Q: What does DFT-r2SCAN give for W3MoSi2 (Fmm2) (-1% uniaxial strain along [100])?
A: The lattice constant a is 4.854 Å, the lattice constant b is 8.429 Å, the lattice constant c is 8.436 Å, the density is 13.54 g/cm³, the mean distance to the nearest neighbour is 2.509 Å and the shortest distance from W to its first shell of neighbours is 2.550 Å.

Q: What does DFT-PBEsol give for Cu1 Nb2 (P63/mmc, No. 194) (at 20 GPa)?
A: The density of states within about 0.2 eV of the Fermi level is 0.824 states/eV per atom.

Q: What does WC give for ordered Hf0.75Ti0.25P (P-3m1, No. 164)?
A: The density of states within about 0.4 eV of the Fermi level is 0.319 states/eV per atom.

Task: estimate the revM06 result for Bi1 Na3 Sb2 Sr3 (P-62m, No. 189).
Answer: volume 31.8 Å³/atom

Task: estimate the DFT-r2SCAN result for Ag2 In2 Mg1 Sr1 (P-3m1, No. 164) (-0.5% biaxial strain in the (0001) plane).
Answer: lattice constant a 4.734 Å, lattice constant c 7.638 Å, density 6.244 g/cm³, mean distance to the nearest neighbour 2.923 Å, shortest distance from In to its first shell of neighbours 2.750 Å and longest distance from In to its first shell of neighbours 3.507 Å

Task: estimate the DFT (LDA) result for NbNiNO (P4/nmm).
Answer: volume 9.0 Å³/atom

Q: What does OFR2 give for ordered Ge1.5Si1.5C2 (Imm2, No. 44)?
A: The reflectance at 589 nm is 22.46 %, the refractive index at 589 nm is 2.749, the extinction coefficient at 589 nm is 0.356, the refractive index at 193 nm is 2.483 and the extinction coefficient at 193 nm is 2.831.

Task: estimate the DFT (LDA) result for ordered ScBiTe0.5Se0.5 (P4mm, No. 99) (remark: doubtful: it includes the strain energy of another functional's geometry).
Answer: formation energy -0.83 eV/atom

Q: What does DFT (LDA) give for Co4 Fe1 Zr1 (F-43m, No. 216)?
A: The density of states within about 0.2 eV of the Fermi level is 1.244 states/eV per atom, the spin polarisation near the Fermi level is -55.23 % and the largest spin moment on one atom is 2.679 μB.

Q: What does DFT (LDA) give for ordered Ge0.5Sn0.5VC (I-4m2, No. 119) (remark: doubtful: it includes the strain energy of another functional's geometry)?
A: The formation energy is 0.78 eV/atom.

Task: estimate the HSE06+D3(BJ) result for S1 Sb2 Te2 (P2/m, No. 10).
Answer: computed band gap 0.38 eV

Task: estimate the DFT-PBEsol result for B1 In4 P5 (R3m, No. 160).
Answer: formation energy 0.01 eV/atom

Q: What does DFT-r2SCAN give for Sn2 V1 (P6422, No. 181)?
A: The net magnetic moment is 0.33 μB/atom.

Task: estimate the LAK result for Sr2GeO4 (I4/mmm) (remark: doubtful: it includes the strain energy of another functional's geometry).
Answer: formation energy -2.70 eV/atom

Task: estimate the DFT-r2SCAN result for Co1 Fe4 Pd3 (P4/mmm, No. 123).
Answer: density of states within about 0.2 eV of the Fermi level 0.574 states/eV per atom, spin polarisation near the Fermi level -58.35 % and largest spin moment on one atom 3.301 μB

Q: What does DFT (LDA) give for Pb3 Se3 Sn1 Te1 (Amm2, No. 38) (remark: doubtful: it includes the strain energy of another functional's geometry)?
A: The formation energy is -0.42 eV/atom.

Q: What does MS0 give for Cl1 H1 Na2 (P4/mmm, No. 123)?
A: The formation energy is -1.08 eV/atom.

Task: estimate the optB88-vdW result for Ag1 In1 Pd1 Zn1 (F-43m, No. 216).
Answer: volume 17.5 Å³/atom

Task: estimate the SCAN result for Ni2 Sn3 (P-3m1, No. 164).
Answer: computed band gap 0.00 eV

Task: estimate the DFT-PBEsol result for LiAgAl2Se4 (I-42m).
Answer: lowest optical phonon at the zone centre (negative if imaginary) 54.39 cm⁻¹, mean electronic relative permittivity 6.074 and long-wavelength refractive index (mean over directions) 2.464

Q: What does DFT-r2SCAN give for Cu1 Pt8 (I4/mmm, No. 139)?
A: The volume is 14.9 Å³/atom.

Task: estimate the DFT-PBEsol result for Ni2Au2Sn3 (Amm2).
Answer: volume 18.6 Å³/atom

Task: estimate the DFT-r2SCAN result for barium aluminum niobate (Ba2AlNbO6) (Fm-3m, No. 225) (+2% biaxial strain in the (111) plane, other dimensions held).
Answer: energy relative to the unstrained cell 12.54 meV/atom and mean in-plane stress, positive in tension 8.039 GPa

Task: estimate the DFT-r2SCAN result for ordered Al1.25Ga0.75NAs (R3m, No. 160).
Answer: volume 16.2 Å³/atom